{"compound": "Y₃ZnN", "space_group": "Pm3̄m", "method": "DFT-PBEsol", "shear modulus [GPa]": 63, "Young's modulus [GPa]": 153}
{"compound": "Ca₂Mn₃O₈ (311̄) surface", "space_group": "C2/m", "method": "HSE06, as a correction to r2SCAN", "electron affinity by HSE06 [eV]": 3.84, "ionisation energy by HSE06 [eV]": 7.33}
{"compound": "orthorhombic Y₂W₃O₁₂", "system": "F interstitial defect", "method": "r2SCAN, against HSE06's band edges", "defect's donor level, below the conduction-band bottom [eV]": 4.62, "defect's acceptor level, above the valence-band top [eV]": 1.75, "defect's deepest level, from the nearer band edge [eV]": 1.75}
{"compound": "SrCaU₂O₈", "space_group": "R3̄m", "system": "Ir substitutional on Sr", "method": "r2SCAN, against HSE06's band edges", "defect's donor level, below the conduction-band bottom [eV]": 0.90, "defect's acceptor level, above the valence-band top [eV]": 2.80, "defect's deepest level, from the nearer band edge [eV]": 1.71}
{"compound": "CsCl-type LiPd", "space_group": "Pm3̄m", "method": "DFT-PBEsol", "magnetic moment [μB per atom]": 0.00}
{"compound": "BiSe₂ (011̄5) surface", "space_group": "R3̄m", "method": "r2SCAN+D4", "work function [eV]": 4.97}
{"compound": "Ti₅Nb₃", "space_group": "Pmm2", "method": "DFT-r2SCAN", "shear modulus [GPa]": 31, "Young's modulus [GPa]": 87}
{"compound": "AuSi (101) surface", "space_group": "Imma", "method": "DFT-r2SCAN", "work function [eV]": 4.68}
{"compound": "Ba₂LuSbO₆", "space_group": "Fm3̄m", "method": "r2SCAN+U, at the ground state's structure", "estimated depth of Ce³⁺'s 5d level below the conduction band [eV]": -0.63}
{"compound": "V₅Ga₂C₃", "space_group": "R3̄m", "system": "neutral missing Ga atom", "method": "DFT (LDA)", "change of the net moment by a vacancy [μB]": 0.00}
{"compound": "AgCuHgGeTe₄ (102) surface", "space_group": "I4̄", "method": "r2SCAN+rVV10", "surface energy [J/m²]": 0.42}
{"compound": "Ca₁₂Fe₈Zr₈SnSi₃O₄₈", "space_group": "I4̄", "method": "r2SCAN+U", "largest atomic moment [μB]": 3.78, "magnetisation [T]": 0.00, "lead of parallel spins over the best other order [meV per magnetic atom]": -14}
{"compound": "Y15Pt16AuP16", "space_group": "Fmm2", "system": "no spin", "method": "DFT-r2SCAN", "theoretical band gap [eV]": 0.00}
{"compound": "La₃ZnAlS₇", "space_group": "P6₃", "method": "DFT-r2SCAN", "volume [Å³ per atom]": 23.3}
{"compound": "Mo₂Ga₂C (0001) surface", "space_group": "P6₃/mmc", "method": "DFT-r2SCAN", "remark": "on (0001), with the saddle 0.36 eV below the gas", "barrier to splitting gaseous H2O in r2SCAN [eV]": 0.00}
{"compound": "famatinite Ga₀.₇₅Al₀.₂₅As", "method": "DFT-r2SCAN", "magnetic moment [μB per atom]": 0.00}
{"compound": "Mg₆Ge₂Si", "space_group": "Immm", "method": "DFT-HSE06", "volume [Å³ per atom]": 21.5}
{"compound": "Cs3Hg2MnCl9", "space_group": "P-3m1", "method": "r2SCAN+rVV10", "bulk modulus [GPa]": 38}
{"compound": "Dy₂Zr₂O₇ pyrochlore", "method": "DFT-r2SCAN", "shear modulus [GPa]": 99, "Young's modulus [GPa]": 251}
{"compound": "NbNi₄ (231) surface", "space_group": "I4/m", "system": "non-spin-polarized", "method": "DFT-r2SCAN", "work function [eV]": 4.66}
{"compound": "ZrNiBC (001) surface", "space_group": "P4/nmm", "system": "non-spin-polarized", "method": "DFT-r2SCAN", "surface energy [J/m²]": 2.11}
{"compound": "Ru₂Ir₃ (311) surface", "space_group": "C2/c", "method": "DFT-r2SCAN", "work function [eV]": 5.25}
{"compound": "Sc₂Pd₃Ag₃", "space_group": "P6₃/mmc", "method": "DFT-r2SCAN", "density [g/cm³]": 9.10, "energy above competing phases [meV/atom]": 57, "cohesive energy [eV/atom]": 4.15, "states at Fermi level [per eV per atom]": 0.47}
{"compound": "Sc₄GeS₃", "space_group": "I4/mmm", "method": "DFT-r2SCAN", "magnetic moment [μB per atom]": 0.00}